Q: What does DFT-PBEsol give for tetragonal Al2InBN4 [P-42m] ([001] axis strained uniaxially by +1.2%) (remark: without LO-TO splitting)?
A: The highest phonon wavenumber at q = 0 (without LO–TO splitting) is 730 cm⁻¹.

Q: What does PET-OMAD-S (machine-learned potential) give for HfRuC [P-62m]?
A: The bulk modulus B_0 is 269 GPa.

Task: estimate the TPSS result for monoclinic Ru2Mo2VTi3N4 [C2] (remark: doubtful: it includes the strain energy of another functional's geometry).
Answer: energy of mixing ΔE_mix (reference states: Ti2MoRuN2 and V2MoRuN2, both in space group Imm2) 5.937 meV atom⁻¹

Task: estimate the PBEsol+DMFT result for orthorhombic ordered AlTa0.5Nb0.5S4 [Immm].
Answer: maximum long-time d-shell magnetic moment in the paramagnetic phase 0.064 μ_B, instantaneous d-shell moment (maximum over sites) 1.641 μ_B and quasiparticle mass renormalisation 1.023

Task: estimate the DFT-PBEsol result for monoclinic HgSnS2 [C2].
Answer: frequency of the lowest Γ-point optical mode (negative values denote imaginary frequencies) 33.81 cm⁻¹

Q: What does HISS give for monoclinic Bi2Sc6SbS3 [C2/m] ([010] axis strained uniaxially by +0.8%)?
A: The computed E_g is 0.0 eV.

Task: estimate the r2SCAN+rVV10 result for monoclinic La2Se3 [P21/m].
Answer: computed E_g 1.8 eV
Measurements on La2Se3 (I-43d) find a band gap of 2.3 eV.

Task: estimate the GFN1-xTB (tight binding) result for orthorhombic ordered In0.6Al0.4P0.6As0.4 [Imm2] ((001) in-plane biaxial strain of +1%).
Answer: strain energy per atom 0.947 meV atom⁻¹ and direction-averaged in-plane stress σ_ip (positive for tension) 0.613 GPa